Relaxed structures from a DFT study of the reaction AlEt3 → AlEt2* + Et* (dissociative adsorption) on bare Si(100), with buckled dimers (p(2×2))

They can include metastable forms, forms that only their symmetry keeps from distorting, and reference structures, such as a clean host or a free molecule. Many lattices were held, and may come from another functional. Learned potentials proposed many of the starting structures, and made any amorphous part.

A slab (1 Al, 6 C, 31 H and 56 Si atoms), relaxed in r2SCAN+rVV10 with the first 32 atoms held:
94
Lattice="10.8715 0 0 0 10.8715 0 0 0 27.5" pbc="T T F"
H 0.814 0.797 6.007
H 6.227 0.815 6
H 1.92 1.904 6.007
H 7.338 1.927 6
H 3.515 3.532 6.007
H 8.969 3.509 6
H 4.622 4.638 6.007
H 10.08 4.62 6
H 6.25 6.233 6.007
H 0.791 6.251 6
H 7.356 7.339 6.007
H 1.903 7.362 6
H 3.533 8.945 6
H 8.951 8.968 6.007
H 4.644 10.056 6
H 10.057 10.074 6.007
Si 0 0 6.928
Si 5.436 0 6.928
Si 2.718 2.718 6.928
Si 8.154 2.718 6.928
Si 0 5.436 6.928
Si 5.436 5.436 6.928
Si 2.718 8.154 6.928
Si 8.154 8.154 6.928
Si 4.077 1.359 8.287
Si 9.513 1.359 8.287
Si 1.359 4.077 8.287
Si 6.795 4.077 8.287
Si 4.077 6.795 8.287
Si 9.513 6.795 8.287
Si 1.359 9.513 8.287
Si 6.795 9.513 8.287
Si 8.144 0.013 9.645
Si 5.476 2.68 9.641
Si 10.827 2.762 9.643
Si 2.706 5.446 9.647
Si 8.172 5.416 9.638
Si 0.041 8.111 9.641
Si 5.391 8.197 9.636
Si 2.724 10.865 9.645
Si 1.333 1.382 10.909
Si 4.097 4.059 10.909
Si 6.777 6.807 10.878
Si 9.532 9.493 10.903
Si 6.819 1.353 11.091
Si 9.497 4.093 11.104
Si 1.367 6.77 11.095
Si 4.055 9.531 11.089
Si 2.717 2.718 12.236
Si 5.468 5.417 12.209
Si 8.17 8.121 12.192
Si 10.87 10.868 12.239
Si 5.433 0.012 12.481
Si 8.146 2.727 12.516
Si 10.861 5.443 12.517
Si 2.709 8.155 12.489
Si 4.2 6.754 13.699
Si 9.44 6.917 13.744
Si 6.847 9.398 13.675
Si 9.662 1.371 13.77
Si 4.08 1.501 13.763
Si 1.353 3.93 13.769
Si 6.68 4.143 13.757
Si 1.213 9.502 13.77
Si 2.024 0.688 14.5
Si 3.427 4.703 14.489
Si 8.893 10.166 14.475
Si 7.67 5.923 14.961
Si 5.968 7.647 14.981
Si 0.453 2.267 15.218
Si 5.023 3.165 15.175
Si 10.418 8.559 15.179
H 2.552 7.408 16.338
H 6.572 0.2 16.525
H 9.26 5.306 16.731
C 8.175 5.464 16.745
H 7.725 4.495 16.988
H 7.898 10.144 17.235
Al 5.335 8.172 17.285
C 2.562 7.454 17.435
C 6.975 10.691 17.47
H 8.14 7.501 17.551
H 2.303 8.484 17.706
H 4.107 5.969 17.764
C 7.823 6.488 17.823
H 1.736 6.822 17.781
H 6.735 6.478 18.013
C 3.921 7.022 18.017
H 7.267 0.691 18.066
C 5.961 9.798 18.192
H 5.058 10.382 18.427
H 8.287 6.249 18.785
H 3.891 7.07 19.113
H 6.353 9.496 19.174

A slab (1 Al, 6 C, 31 H and 56 Si atoms), relaxed in r2SCAN+rVV10 with the first 32 atoms held:
94
Lattice="10.8715 0 0 0 10.8715 0 0 0 27.5" pbc="T T F"
H 0.814 0.797 6.007
H 6.227 0.815 6
H 1.92 1.904 6.007
H 7.338 1.927 6
H 3.515 3.532 6.007
H 8.969 3.509 6
H 4.622 4.638 6.007
H 10.08 4.62 6
H 6.25 6.233 6.007
H 0.791 6.251 6
H 7.356 7.339 6.007
H 1.903 7.362 6
H 3.533 8.945 6
H 8.951 8.968 6.007
H 4.644 10.056 6
H 10.057 10.074 6.007
Si 0 0 6.928
Si 5.436 0 6.928
Si 2.718 2.718 6.928
Si 8.154 2.718 6.928
Si 0 5.436 6.928
Si 5.436 5.436 6.928
Si 2.718 8.154 6.928
Si 8.154 8.154 6.928
Si 4.077 1.359 8.287
Si 9.513 1.359 8.287
Si 1.359 4.077 8.287
Si 6.795 4.077 8.287
Si 4.077 6.795 8.287
Si 9.513 6.795 8.287
Si 1.359 9.513 8.287
Si 6.795 9.513 8.287
Si 2.721 -0.001 9.649
Si 8.145 0.007 9.644
Si 5.479 2.673 9.636
Si 10.831 2.762 9.644
Si 2.706 5.446 9.643
Si 8.175 5.421 9.64
Si 0.039 8.11 9.64
Si 5.39 8.198 9.638
Si 1.339 1.395 10.923
Si 4.094 4.05 10.895
Si 6.783 6.812 10.882
Si 9.535 9.491 10.91
Si 6.816 1.341 11.087
Si 9.505 4.098 11.102
Si 1.369 6.774 11.09
Si 4.049 9.532 11.09
Si 0 0 12.241
Si 5.456 5.42 12.184
Si 8.148 8.146 12.219
Si 2.72 2.738 12.255
Si 5.422 0.012 12.484
Si 8.159 2.715 12.493
Si 0.015 5.434 12.523
Si 2.698 8.156 12.488
Si 6.633 4.057 13.72
Si 4.2 6.745 13.663
Si 9.504 6.944 13.746
Si 6.799 9.401 13.721
Si 9.662 1.374 13.766
Si 4.083 1.508 13.763
Si 1.384 3.948 13.81
Si 1.206 9.51 13.776
Si 2.029 0.696 14.508
Si 8.847 10.193 14.488
Si 3.434 4.756 14.633
Si 7.514 6.039 14.58
Si 5.873 7.678 15.039
Si 0.452 2.27 15.217
Si 5.045 3.117 15.231
Si 10.391 8.608 15.201
H 2.495 7.829 16.139
H 3.786 5.633 16.438
H 7.966 5.891 16.438
H 5.78 10.516 16.635
H 1.431 6.576 16.788
C 2.331 7.167 17
H 6.924 4.572 17.09
C 3.564 6.329 17.305
C 7.562 5.407 17.397
Al 5.253 7.429 17.505
H 7.032 9.939 17.728
C 5.994 10.295 17.688
H 8.491 4.999 17.814
H 2.092 7.819 17.846
H 3.371 5.632 18.131
H 3.981 9.613 18.102
H 5.964 0.38 18.224
C 6.842 6.432 18.233
C 5.01 9.258 18.245
H 7.557 7.158 18.64
H 6.419 5.899 19.101
H 5.139 9.184 19.336

A slab (1 Al, 6 C, 31 H and 56 Si atoms), relaxed in r2SCAN+rVV10 with the first 32 atoms held:
94
Lattice="10.8715 0 0 0 10.8715 0 0 0 27.5" pbc="T T F"
H 0.814 0.797 6.007
H 6.227 0.815 6
H 1.92 1.904 6.007
H 7.338 1.927 6
H 3.515 3.532 6.007
H 8.969 3.509 6
H 4.622 4.638 6.007
H 10.08 4.62 6
H 6.25 6.233 6.007
H 0.791 6.251 6
H 7.356 7.339 6.007
H 1.903 7.362 6
H 3.533 8.945 6
H 8.951 8.968 6.007
H 4.644 10.056 6
H 10.057 10.074 6.007
Si 0 0 6.928
Si 5.436 0 6.928
Si 2.718 2.718 6.928
Si 8.154 2.718 6.928
Si 0 5.436 6.928
Si 5.436 5.436 6.928
Si 2.718 8.154 6.928
Si 8.154 8.154 6.928
Si 4.077 1.359 8.287
Si 9.513 1.359 8.287
Si 1.359 4.077 8.287
Si 6.795 4.077 8.287
Si 4.077 6.795 8.287
Si 9.513 6.795 8.287
Si 1.359 9.513 8.287
Si 6.795 9.513 8.287
Si 8.146 0.008 9.646
Si 5.481 2.68 9.644
Si 10.825 2.761 9.64
Si 2.713 5.446 9.646
Si 8.167 5.418 9.639
Si 0.045 8.108 9.641
Si 5.387 8.2 9.635
Si 2.722 10.867 9.643
Si 1.332 1.385 10.905
Si 4.104 4.063 10.915
Si 6.771 6.81 10.879
Si 9.544 9.494 10.905
Si 6.821 1.347 11.093
Si 9.49 4.089 11.098
Si 1.376 6.769 11.095
Si 4.052 9.535 11.088
Si 0 0.003 12.243
Si 2.713 2.729 12.227
Si 5.447 5.454 12.237
Si 8.146 8.142 12.193
Si 5.429 0.014 12.48
Si 8.166 2.707 12.52
Si 0.003 5.417 12.501
Si 2.704 8.163 12.492
Si 4.058 1.505 13.729
Si 4.194 6.805 13.743
Si 9.507 6.932 13.725
Si 6.812 9.39 13.69
Si 9.679 1.359 13.792
Si 1.345 3.909 13.778
Si 6.647 4.06 13.773
Si 1.203 9.508 13.757
Si 3.395 4.746 14.484
Si 7.49 6.091 14.51
Si 8.854 10.173 14.497
Si 2.065 0.641 14.584
Si 5.894 7.732 15.111
Si 4.954 3.166 15.181
Si 10.412 8.574 15.188
Si 0.461 2.256 15.268
H 3.78 10.19 15.853
H 6.565 0.692 15.965
H 2.435 8.194 16.574
C 3.739 9.908 16.923
C 6.892 0.673 17.015
H 7.924 9.629 17.026
H 7.805 1.282 17.075
C 2.506 9.064 17.24
H 1.556 9.606 17.154
H 5.28 5.69 17.356
Al 5.463 8.936 17.379
C 7.069 10.114 17.53
H 3.731 10.851 17.49
H 6.117 1.208 17.574
H 3.662 6.286 17.712
C 4.658 6.131 18.146
H 2.549 8.669 18.26
H 7.374 10.142 18.587
C 5.264 7.436 18.669
H 4.551 5.364 18.923
H 6.257 7.23 19.093
H 4.664 7.803 19.516

A slab (1 Al, 6 C, 31 H and 56 Si atoms), relaxed in r2SCAN+rVV10 with the first 32 atoms held:
94
Lattice="10.8715 0 0 0 10.8715 0 0 0 27.5" pbc="T T F"
H 0.814 0.797 6.007
H 6.227 0.815 6
H 1.92 1.904 6.007
H 7.338 1.927 6
H 3.515 3.532 6.007
H 8.969 3.509 6
H 4.622 4.638 6.007
H 10.08 4.62 6
H 6.25 6.233 6.007
H 0.791 6.251 6
H 7.356 7.339 6.007
H 1.903 7.362 6
H 3.533 8.945 6
H 8.951 8.968 6.007
H 4.644 10.056 6
H 10.057 10.074 6.007
Si 0 0 6.928
Si 5.436 0 6.928
Si 2.718 2.718 6.928
Si 8.154 2.718 6.928
Si 0 5.436 6.928
Si 5.436 5.436 6.928
Si 2.718 8.154 6.928
Si 8.154 8.154 6.928
Si 4.077 1.359 8.287
Si 9.513 1.359 8.287
Si 1.359 4.077 8.287
Si 6.795 4.077 8.287
Si 4.077 6.795 8.287
Si 9.513 6.795 8.287
Si 1.359 9.513 8.287
Si 6.795 9.513 8.287
Si 8.14 0.007 9.638
Si 5.477 2.677 9.638
Si 10.833 2.759 9.642
Si 2.715 5.444 9.648
Si 8.175 5.42 9.641
Si 0.041 8.107 9.64
Si 5.391 8.198 9.639
Si 2.722 10.869 9.649
Si 1.346 1.396 10.921
Si 4.1 4.048 10.916
Si 6.772 6.802 10.886
Si 9.527 9.49 10.899
Si 6.813 1.34 11.08
Si 9.506 4.095 11.098
Si 1.377 6.775 11.088
Si 4.053 9.533 11.091
Si 5.449 5.441 12.221
Si 8.139 8.143 12.211
Si 10.863 10.868 12.222
Si 2.703 2.745 12.26
Si 5.409 0.032 12.486
Si 8.155 2.708 12.483
Si 0.035 5.416 12.508
Si 2.71 8.156 12.493
Si 6.626 4.018 13.745
Si 4.14 6.692 13.693
Si 9.533 6.936 13.717
Si 6.816 9.435 13.713
Si 1.211 9.526 13.744
Si 9.665 1.376 13.753
Si 4.077 1.533 13.773
Si 1.441 3.981 13.8
Si 2.019 0.722 14.477
Si 7.541 6.006 14.451
Si 8.879 10.193 14.491
Si 3.276 4.914 14.978
Si 5.909 7.643 14.955
Si 0.453 2.294 15.174
Si 4.979 3.174 15.238
Si 10.427 8.59 15.19
H 4.016 10.193 16.324
H 2.368 6.573 16.608
H 2.717 9.025 16.553
C 2.929 5.635 16.71
H 7.138 4.914 16.958
H 3.938 5.903 17.089
C 3.387 9.712 17.083
H 8.316 6.223 17.231
H 1.249 4.457 17.408
Al 5.466 7.645 17.383
H 2.757 10.494 17.525
C 2.267 4.705 17.721
C 7.585 5.567 17.722
H 2.817 3.765 17.814
C 4.237 8.978 18.124
H 8.154 4.908 18.388
C 6.509 6.371 18.457
H 2.211 5.165 18.713
H 4.842 9.702 18.691
H 3.596 8.497 18.875
H 5.805 5.686 18.952
H 6.964 6.947 19.276

A slab (1 Al, 6 C, 31 H and 56 Si atoms), relaxed in r2SCAN+rVV10 with the first 32 atoms held:
94
Lattice="10.8715 0 0 0 10.8715 0 0 0 27.5" pbc="T T F"
H 0.814 0.797 6.007
H 6.227 0.815 6
H 1.92 1.904 6.007
H 7.338 1.927 6
H 3.515 3.532 6.007
H 8.969 3.509 6
H 4.622 4.638 6.007
H 10.08 4.62 6
H 6.25 6.233 6.007
H 0.791 6.251 6
H 7.356 7.339 6.007
H 1.903 7.362 6
H 3.533 8.945 6
H 8.951 8.968 6.007
H 4.644 10.056 6
H 10.057 10.074 6.007
Si 0 0 6.928
Si 5.436 0 6.928
Si 2.718 2.718 6.928
Si 8.154 2.718 6.928
Si 0 5.436 6.928
Si 5.436 5.436 6.928
Si 2.718 8.154 6.928
Si 8.154 8.154 6.928
Si 4.077 1.359 8.287
Si 9.513 1.359 8.287
Si 1.359 4.077 8.287
Si 6.795 4.077 8.287
Si 4.077 6.795 8.287
Si 9.513 6.795 8.287
Si 1.359 9.513 8.287
Si 6.795 9.513 8.287
Si 8.152 0.011 9.648
Si 5.485 2.677 9.629
Si 10.832 2.759 9.639
Si 2.698 5.455 9.637
Si 0.042 8.123 9.644
Si 5.395 8.186 9.647
Si 2.735 10.838 9.641
Si 8.149 5.433 9.651
Si 1.352 1.366 10.883
Si 4.116 4.078 10.871
Si 6.754 6.807 10.94
Si 9.546 9.506 10.925
Si 6.812 1.34 11.084
Si 9.493 4.102 11.082
Si 1.372 6.791 11.093
Si 4.05 9.5 11.104
Si 2.743 2.722 12.14
Si 8.157 8.158 12.233
Si 0.012 0.04 12.258
Si 5.362 5.467 12.267
Si 8.136 2.74 12.481
Si 10.867 5.444 12.48
Si 2.721 8.121 12.544
Si 5.442 10.849 12.473
Si 1.482 3.989 13.603
Si 4.053 1.471 13.675
Si 6.651 4.122 13.722
Si 9.611 1.385 13.763
Si 9.504 6.939 13.761
Si 6.777 9.354 13.753
Si 1.204 9.49 13.779
Si 4.117 6.682 13.86
Si 2.028 0.662 14.464
Si 7.432 6.171 14.499
Si 8.822 10.184 14.484
Si 0.504 2.34 15.014
Si 4.844 3.273 14.996
Si 3.083 4.899 15.087
Si 5.837 7.704 15.182
Si 10.387 8.621 15.195
H 7.464 2.036 16.033
H 6.251 0.756 16.142
H 10.691 5.963 16.213
H 9.054 4.052 16.463
C 6.607 1.678 16.616
C 5.502 2.73 16.687
Al 1.369 4.027 16.827
C 10.743 5.292 17.08
H 5.867 3.639 17.183
H 2.83 1.172 17.264
H 4.663 2.367 17.288
C 9.373 4.654 17.324
H 8.59 5.404 17.508
H 6.976 1.416 17.612
H 0.136 5.95 17.922
H 1.235 0.974 17.968
C 2.214 1.433 18.137
H 9.378 3.981 18.189
C 2.097 2.945 18.328
H 3.065 3.369 18.623
H 2.667 0.93 19
H 1.419 3.148 19.171

A slab (1 Al, 6 C, 31 H and 56 Si atoms), relaxed in r2SCAN+rVV10 with the first 32 atoms held:
94
Lattice="10.8715 0 0 0 10.8715 0 0 0 27.5" pbc="T T F"
H 0.814 0.797 6.007
H 6.227 0.815 6
H 1.92 1.904 6.007
H 7.338 1.927 6
H 3.515 3.532 6.007
H 8.969 3.509 6
H 4.622 4.638 6.007
H 10.08 4.62 6
H 6.25 6.233 6.007
H 0.791 6.251 6
H 7.356 7.339 6.007
H 1.903 7.362 6
H 3.533 8.945 6
H 8.951 8.968 6.007
H 4.644 10.056 6
H 10.057 10.074 6.007
Si 0 0 6.928
Si 5.436 0 6.928
Si 2.718 2.718 6.928
Si 8.154 2.718 6.928
Si 0 5.436 6.928
Si 5.436 5.436 6.928
Si 2.718 8.154 6.928
Si 8.154 8.154 6.928
Si 4.077 1.359 8.287
Si 9.513 1.359 8.287
Si 1.359 4.077 8.287
Si 6.795 4.077 8.287
Si 4.077 6.795 8.287
Si 9.513 6.795 8.287
Si 1.359 9.513 8.287
Si 6.795 9.513 8.287
Si 8.138 0.001 9.649
Si 5.46 2.677 9.64
Si 8.191 5.412 9.633
Si 2.688 5.462 9.638
Si 5.398 8.191 9.627
Si 2.74 10.861 9.647
Si 10.868 2.74 9.651
Si 0.015 8.128 9.654
Si 1.393 1.382 10.948
Si 4.061 4.056 10.892
Si 6.804 6.816 10.863
Si 9.516 9.506 10.957
Si 6.791 1.329 11.08
Si 9.532 4.085 11.082
Si 1.355 6.795 11.092
Si 4.06 9.51 11.082
Si 5.434 5.451 12.119
Si 0.04 10.867 12.241
Si 2.725 2.776 12.316
Si 8.102 8.151 12.275
Si 8.19 2.674 12.434
Si 0.015 5.426 12.517
Si 2.694 8.17 12.491
Si 5.419 10.858 12.498
Si 6.73 4.098 13.612
Si 4.164 6.692 13.602
Si 9.649 1.329 13.731
Si 3.921 1.298 13.794
Si 1.434 4.032 13.83
Si 9.499 6.906 13.765
Si 6.745 9.38 13.813
Si 1.289 9.618 13.766
Si 4.728 3.342 14.495
Si 7.458 6.099 14.501
Si 8.829 10.16 14.495
Si 0.571 2.176 15.03
Si 3.215 5.057 15.033
Si 2.226 0.427 15.137
Si 5.775 7.622 15.084
Si 10.43 8.626 15.071
H 8.869 3.426 16.206
H 10.117 4.676 16.255
H 2.388 8.46 16.407
C 9.764 3.761 16.745
C 10.844 2.682 16.755
Al 4.127 6.635 16.878
H 5.87 3.924 17.147
H 7.035 5.248 17.237
H 10.491 1.777 17.265
H 0.854 3.024 17.313
C 2.807 8.027 17.325
H 4.203 9.665 17.699
H 9.452 4.03 17.759
C 6.258 4.716 17.804
H 1.956 7.543 17.827
C 3.384 9.141 18.204
C 5.154 5.662 18.259
H 2.632 9.9 18.453
H 6.766 4.215 18.636
H 4.413 5.109 18.856
H 5.571 6.424 18.933
H 3.78 8.751 19.148

A slab (1 Al, 6 C, 31 H and 56 Si atoms), relaxed in r2SCAN+rVV10 with the first 32 atoms held:
94
Lattice="10.8715 0 0 0 10.8715 0 0 0 27.5" pbc="T T F"
H 0.814 0.797 6.007
H 6.227 0.815 6
H 1.92 1.904 6.007
H 7.338 1.927 6
H 3.515 3.532 6.007
H 8.969 3.509 6
H 4.622 4.638 6.007
H 10.08 4.62 6
H 6.25 6.233 6.007
H 0.791 6.251 6
H 7.356 7.339 6.007
H 1.903 7.362 6
H 3.533 8.945 6
H 8.951 8.968 6.007
H 4.644 10.056 6
H 10.057 10.074 6.007
Si 0 0 6.928
Si 5.436 0 6.928
Si 2.718 2.718 6.928
Si 8.154 2.718 6.928
Si 0 5.436 6.928
Si 5.436 5.436 6.928
Si 2.718 8.154 6.928
Si 8.154 8.154 6.928
Si 4.077 1.359 8.287
Si 9.513 1.359 8.287
Si 1.359 4.077 8.287
Si 6.795 4.077 8.287
Si 4.077 6.795 8.287
Si 9.513 6.795 8.287
Si 1.359 9.513 8.287
Si 6.795 9.513 8.287
Si 8.154 0.011 9.649
Si 5.487 2.677 9.631
Si 10.828 2.761 9.637
Si 2.698 5.456 9.637
Si 0.042 8.124 9.647
Si 5.396 8.183 9.645
Si 2.733 10.838 9.64
Si 8.15 5.433 9.652
Si 1.344 1.365 10.877
Si 4.115 4.078 10.87
Si 6.755 6.807 10.941
Si 9.547 9.51 10.931
Si 6.818 1.342 11.086
Si 9.493 4.104 11.085
Si 1.372 6.789 11.096
Si 4.048 9.495 11.098
Si 2.729 2.726 12.129
Si 8.155 8.162 12.235
Si 0.009 0.048 12.269
Si 5.366 5.462 12.268
Si 8.143 2.742 12.491
Si -0.001 5.439 12.487
Si 2.724 8.118 12.544
Si 5.444 10.844 12.46
Si 4.044 1.463 13.641
Si 1.486 3.982 13.618
Si 6.654 4.121 13.731
Si 9.625 1.407 13.79
Si 9.5 6.938 13.758
Si 6.773 9.359 13.755
Si 1.21 9.491 13.781
Si 4.128 6.683 13.858
Si 2.027 0.666 14.458
Si 7.428 6.175 14.503
Si 8.814 10.206 14.483
Si 4.847 3.235 14.98
Si 0.523 2.346 15.067
Si 3.111 4.889 15.078
Si 5.835 7.711 15.19
Si 10.373 8.637 15.176
H 10.839 6.06 16.162
H 9.117 4.188 16.332
H 6.29 1.937 16.493
C 5.439 2.608 16.669
Al 1.425 4.108 16.854
C 10.803 5.39 17.032
H 4.641 1.992 17.097
H 6.615 4.362 17.21
C 9.392 4.825 17.183
H 8.635 5.619 17.259
C 5.822 3.734 17.627
H 4.967 4.383 17.835
H 0.168 6.042 17.887
H 2.713 2.256 18.109
H 9.286 4.204 18.079
C 2.086 3.101 18.42
H 6.186 3.338 18.581
H 0.254 1.936 18.69
H 2.735 3.752 19.022
C 0.912 2.594 19.269
H 0.294 3.421 19.635
H 1.244 2.028 20.146

A slab (1 Al, 6 C, 31 H and 56 Si atoms), relaxed in r2SCAN+rVV10 with the first 32 atoms held:
94
Lattice="10.8715 0 0 0 10.8715 0 0 0 27.5" pbc="T T F"
H 0.814 0.798 6.007
H 6.227 0.815 6
H 1.92 1.904 6.007
H 7.338 1.927 6
H 3.515 3.532 6.007
H 8.969 3.509 6
H 4.622 4.638 6.007
H 10.08 4.62 6
H 6.25 6.233 6.007
H 0.791 6.251 6
H 7.356 7.339 6.007
H 1.903 7.362 6
H 3.533 8.945 6
H 8.951 8.968 6.007
H 4.644 10.056 6
H 10.057 10.074 6.007
Si 0 0 6.928
Si 5.436 0 6.928
Si 2.718 2.718 6.928
Si 8.154 2.718 6.928
Si 0 5.436 6.928
Si 5.436 5.436 6.928
Si 2.718 8.154 6.928
Si 8.154 8.154 6.928
Si 4.077 1.359 8.287
Si 9.513 1.359 8.287
Si 1.359 4.077 8.287
Si 6.795 4.077 8.287
Si 4.077 6.795 8.287
Si 9.513 6.795 8.287
Si 1.359 9.513 8.287
Si 6.795 9.513 8.287
Si 8.153 0.01 9.648
Si 5.486 2.676 9.63
Si 10.833 2.759 9.639
Si 2.7 5.455 9.638
Si 0.042 8.123 9.644
Si 5.395 8.187 9.645
Si 2.736 10.839 9.639
Si 8.15 5.433 9.65
Si 1.354 1.367 10.882
Si 4.118 4.077 10.873
Si 6.755 6.81 10.936
Si 9.547 9.507 10.928
Si 6.814 1.34 11.085
Si 9.494 4.103 11.081
Si 1.373 6.791 11.093
Si 4.05 9.502 11.103
Si 2.741 2.723 12.143
Si 8.154 8.162 12.234
Si 0.013 0.045 12.259
Si 5.362 5.473 12.264
Si 8.139 2.741 12.481
Si 10.867 5.445 12.479
Si 2.721 8.124 12.542
Si 5.442 10.851 12.473
Si 1.481 3.99 13.605
Si 4.055 1.473 13.677
Si 6.651 4.124 13.716
Si 9.615 1.391 13.767
Si 9.502 6.941 13.757
Si 6.774 9.357 13.756
Si 1.206 9.494 13.778
Si 4.117 6.687 13.858
Si 2.033 0.662 14.47
Si 7.433 6.171 14.498
Si 8.818 10.192 14.483
Si 0.511 2.34 15.024
Si 4.844 3.28 14.993
Si 3.083 4.904 15.084
Si 5.835 7.705 15.184
Si 10.383 8.628 15.187
H 7.452 2.015 16.036
H 10.746 5.995 16.134
H 6.22 0.754 16.165
H 9.07 4.097 16.303
C 6.592 1.677 16.626
C 5.504 2.746 16.686
Al 1.36 4.051 16.826
C 10.732 5.328 17.005
H 5.883 3.656 17.17
C 9.336 4.723 17.164
H 4.661 2.405 17.296
H 8.556 5.493 17.267
H 2.851 1.236 17.359
H 6.961 1.422 17.624
H 0.085 5.985 17.858
H 1.246 1.035 18.039
H 9.262 4.08 18.049
C 2.217 1.51 18.215
C 2.08 3.025 18.367
H 3.042 3.467 18.66
H 2.659 1.035 19.098
H 1.393 3.242 19.199
